Simulation summary

Formula  Case  Method  Remark  Result
reaction Ru(acac)(CO)* → Ru(acac)* + CO* on Ru(10-11)  acac: acetylacetonate  harmonic transition-state theory on rev-vdW-DF2  this method missed its lab check on barriers  200 °C forward rate constant, log10(k/s⁻¹) 7.9; 300 °C forward rate constant, log10(k/s⁻¹) 8.8; 400 °C forward rate constant, log10(k/s⁻¹) 9.5
W(110) (clean surface)  reaction WCl5 → WCl4* + Cl* at a full inhibitor layer of (dimethylamino)trimethylsilane (bound by SiMe3(NMe2) → SiC5H14N* + ½ H2; 2.0 per nm²), less one molecule per cell,, 1.48 nm² cell  rev-vdW-DF2//r²SCAN+rVV10  not checked against measurements; from a constrained structure, not a true saddle  ETS − E(separated reactants) -6.05 eV; activation barrier from the adsorbed state 0.19 eV
Mo(110) (clean surface)  reaction [C4H7O]* + Mo(PhEt)2 → [C4H7O]Mo(PhEt)* + PhEt (Mo(PhEt)2 = bis(ethylbenzene)molybdenum) at a full inhibitor layer of butanal (bound by butanal → C4H7O* + ½ H2; 5.9 per nm²), 1.54 nm² cell, gas at 10 Pa  transition-state theory on rev-vdW-DF2//r²SCAN+rVV10  not checked against measurements; a higher saddle may lie on the way; from a constrained structure, not a true saddle; the true top may be higher; with estimated vibrations  log10(k/s⁻¹) from the adsorbed state at 250 °C -18.7
scission of surface-bound CCHCHCHCC into surface-bound CCHCHCHC and a carbon adatom on the Al/Sc termination of Al3Sc(111)  -  rev-vdW-DF2  not checked against measurements; an adsorbed atom has sunk below the surface  reaction energy with each species adsorbed separately -0.54 eV
bare Co(0001) slab  surface Co atom (bonded to 9 Co, and to 2 Si of the adsorbate; 0.1 Å above the adsorbate-free surface's top heavy atom) beside reacted Si2Cl6 (split into Cl3Si2 (on Co) and 3 × Cl (on Co)), coverage 1.19 per nm²  PBEsol ΔSCF on r²SCAN+rVV10 geometries  its lab check passed, but had no case like this; other products may be lower; about the mean of a spin-split line  EB(Co 2p3/2) − EB(substrate Co 2p3/2) 0.01 eV
reaction MoBr4* + SiH3* → MoBr3* + SiH3Br* on the Si-terminated tetragonal MoSi2(112) surface  -  rev-vdW-DF2  this method puts whole depositions too far uphill  reaction energy with each species adsorbed separately -0.82 eV
the gas-phase reaction Ga(OEt)3 → Ga(OH)(OEt)2 + C2H4  -  ωB97M(2)//PBE0-D3(BJ)  not checked against measurements  enthalpy of reaction at 298 K 54.0 kJ/mol
Si3Ge (P-4m2) doped to a level of 7.5×10²⁰/cm³ by replacing 6.25% of its Ge with P  ordered alloy, periodic array of neutral dopants, at the undoped r2SCAN lattice, no spin-orbit coupling  HSE06 on r²SCAN geometries  this method missed its lab check  optical mass m_opt of the unperturbed host bands filled to the same electron concentration 0.433 m₀; unscreened plasma frequency ħω_p (rigid-band model of the undoped host, same electron density) 1.55 eV